Calculated properties

PBEsol gives a (001)-oriented surface of galena (lead sulfide) (thickness t = 14.8 Å) a valence band maximum below the vacuum level of 4.27 eV. As measured, PbS (Fm-3m) has an ionisation energy of 5 eV (photoemission threshold).

r²SCAN predicts that the point defect Sb_Zr in Hf1 O8 Ti1 Zr2 in C222 (1 in every 6 substituted) has an a-axis length of 5.589 Å, a lattice parameter b of 10.38 Å, a c-axis length of 5.595 Å, an average bond length at the dopant site (6 nearest neighbors) of 2.055 Å and a relative change in volume per atom of 0.028 %.

bond-order (force field) predicts that ZnCd7Te8 in P3m1 has a Hill shear modulus of 16.85 GPa, an isotropic Young's modulus in the Voigt–Reuss–Hill (VRH) scheme of 44.04 GPa, a maximum zone-centre vibrational frequency of the computational cell of 217.8 cm⁻¹, an E_mix (ref. CdTe and ZnTe, both P63mc) of 6.575 meV/atom, a Voigt-Reuss-Hill Poisson ratio ν_VRH of 0.307 and a longitudinal sound velocity vl (polycrystalline) of 3.214 km/s.

PBEsol+D3(BJ) gives a sheet of Ge2CO2 in I-4m2 (5 layers) a valence band maximum below the vacuum level of 7.43 eV.